Computed values

Compound, Symmetry, System, Method, Remark, Result
aluminum nitride, -, "germanium atom occupying an aluminum lattice site neighboring a hafnium atom occupying an aluminum lattice site, charge 0, atom: N with 3 Al at 1.80 to 2.00 Å and 1 Hf at 2.00 Å, 2.0 Å from the defect", HSE06 ΔSCF on r2SCAN geometries, such values missed their lab check, N 1s core-electron binding energy shift (ΔCEBE) relative to the pristine lattice -1.45 eV
reaction Rh(Cp)* → Rh* + (Cp)* on Rh(100), -, -, rev-vdW-DF2, -, "breaking Rh-C bond distance at the TS 3.10 Å; transition-state imaginary-mode wavenumber with immobile slab atoms, sign dropped 85 1/cm; net QTAIM charge on the adsorbate in the transition state -0.27 e; ΔZPE‡ (forward) -0.10 eV"
"single Cr adatom on bare CoSi2(111), ending in a Si-Co-Si trilayer", -, -, transition-state theory on rev-vdW-DF2 with r2SCAN+rVV10's prefactor, the same calculation in r2SCAN+rVV10 missed its lab check on barriers; functionals disagree on its spin, single-path hopping rate in the most favorable direction at 25 °C 1.8e-09 s⁻¹; single-path hopping rate in the most favorable direction at 100 °C 4.1e-05 s⁻¹; single-path hopping rate in the most favorable direction at 250 °C 3.7 s⁻¹; single-path hopping rate in the most favorable direction at 400 °C 2100 s⁻¹
trinickel silicide, "Pm-3m, cubic", "tin atom occupying a silicon lattice site, element-rich limits at μi = μi(pure element) or where a vacancy formation energy reaches zero, other compounds neglected", PBEsol on r2SCAN geometries, not checked against measurements, heat of solution of bulk tin at the Ni-rich limit -0.41 eV; heat of solution of bulk tin at the Si-rich limit 1.70 eV